Simulation summary

transition-state theory on ωB97M-V//r²SCAN+rVV10 run on amorphous HfO₂ with 6.7×10¹⁴ OH/cm², 1-octanethiol adsorbed, in-plane cell area 2.39 nm², pressure of the gas 10 Pa (remark: not checked against measurements; one patch of a glass that a learned potential made) finished: log10 θ_eq of the intact molecule at 250 °C, neglecting reactions = -0.5
rev-vdW-DF2//r²SCAN+rVV10 run on clean TiN(100) surface, reaction Y(MeCp)3 → C18H20Y* + H* (by C-H scission, on the surface's metal atoms; Y(MeCp)3 = tris(methylcyclopentadienyl)yttrium), in-plane cell area 1.16 nm² (remark: not checked against measurements) finished: reaction energy to the adsorbed products, relative to the separated reactants = -0.81 eV